crystal, symmetry, case, theory, average hole mobility perpendicular to the stress at room temperature [cm²/Vs]
Al2PSb, #115, uniaxially strained by -0.75% along [001], PBEsol on HSE06 bands with spin–orbit coupling, 712.3